Calculated properties

At the r2SCAN+rVV10 level, C32H26F10N2O4 in P-1, No. 2 shows a hole mass (along a) of 12 m_e and a hole mass (at 8° from [1−1−1]) of 42 m_e.
According to r²SCAN, NaCd(BF4)F2 in C2, No. 5 has a hole mass (at 16° from the normal to the ab plane) of 1.6 m_e and a hole mass (at 16° from a) of 2.8 m_e.
According to r²SCAN, MgP2 in Cmce has a hole mass (along b) of 0.52 m_e, a hole mass (along a) of 0.70 m_e and a hole mass (along c) of 1.2 m_e.
According to r2SCAN+U, MnCr2NbO8 in Cmmm has a hole mass (along c) of 0.97 m_e, a hole mass (along a) of 5.7 m_e and a hole mass (along b) of 6.2 m_e.
At the r²SCAN level, FrNa2NbO4 in I-42m shows a hole mass (in the ab plane) of 2.4 m_e and a hole mass (along c) of 3.2 m_e.
At the r2SCAN+rVV10 level, C13H8BrN3O in P-1, No. 2 shows a hole mass (along a) of 1.1 m_e.
At the r2SCAN+rVV10 level, C14H14CoO7 in C2/c, No. 15 shows a hole mass (along c) of 3.2 m_e.
At the r2SCAN+rVV10 level, DyHI2 in R3m shows a hole mass (in the ab plane) of 1.3 m_e and a hole mass (along c) of 0.77 m_e.
At the r2SCAN+rVV10 level, Rb4Pr3NpS8 in R-3m, No. 166 shows a hole mass (in the ab plane) of 1.6 m_e and a hole mass (along c) of 29 m_e.
According to r2SCAN+U, BaNiF5 in P212121, No. 19 has a hole mass (along c) of 4.3 m_e, a hole mass (along b) of 4.7 m_e and a hole mass (along a) of 6.2 m_e.
According to r2SCAN+U+rVV10, Mn2PdO6 in C2/m, No. 12 has a hole mass (along b) of 2.9 m_e, a hole mass (at 2° from c) of 5.3 m_e and a hole mass (at 2° from the normal to the bc plane) of 7.2 m_e.
At the r2SCAN+U+rVV10 level, AgFeCl3 in C2/m, No. 12 shows a hole mass (along b) of 7.0 m_e and a hole mass (at 26° from the normal to the ab plane) of 48 m_e.
At the r²SCAN level, Bi3O2F5 in Pnma shows a hole mass (along c) of 8.0 m_e, a hole mass (along a) of 8.6 m_e and a hole mass (along b) of 28 m_e.
According to r²SCAN, Ba2ZrW2N6 in R-3m has a hole mass (in the ab plane) of 0.85 m_e and a hole mass (along c) of 4.5 m_e.
At the r2SCAN+rVV10 level, RbLiZnBr4 in P21/m, No. 11 shows a hole mass (along b) of 0.55 m_e and a hole mass (along a) of 3.5 m_e.
At the r2SCAN+U level, MgV3O(PO4)3 in P21/m, No. 11 shows a hole mass (along b) of 2.0 m_e and a hole mass (along [101]) of 34 m_e.
At the r2SCAN+rVV10 level, Li3PaI2Cl6 in C2/m shows a hole mass (at 2° from a) of 2.8 m_e, a hole mass (along b) of 13 m_e and a hole mass (at 2° from the normal to the ab plane) of 37 m_e.
At the r2SCAN+rVV10 level, C10H8Dy2N4O14S in C2/c, No. 15 shows a hole mass (along c) of 2.1 m_e, a hole mass (along b) of 3.9 m_e and a hole mass (normal to the bc plane) of 26 m_e.
At the r²SCAN level, PbSnO4 in Cmmm, No. 65 shows a hole mass (along a) of 1.6 m_e, a hole mass (along b) of 1.7 m_e and a hole mass (along c) of 2.1 m_e.
At the r²SCAN level, Ca2O(SO4) in C2/m shows a hole mass (along b) of 0.79 m_e and a hole mass (at 4° from a) of 35 m_e.
At the r²SCAN level, NaYP2O7 in P21 shows a hole mass (along b) of 2.2 m_e, a hole mass (at 15° from the normal to the bc plane) of 24 m_e and a hole mass (at 15° from c) of 36 m_e.
According to r²SCAN, KNaHfF6 in P-31c has a hole mass (in the ab plane) of 48 m_e.
According to r2SCAN+rVV10, CaSc2I6 in P-1, No. 2 has a hole mass (along b) of 2.5 m_e.
At the r²SCAN level, InGaSnO5 in P2/m, No. 10 shows a hole mass (along b) of 6.4 m_e, a hole mass (at 12° from the normal to the bc plane) of 14 m_e and a hole mass (at 12° from c) of 27 m_e.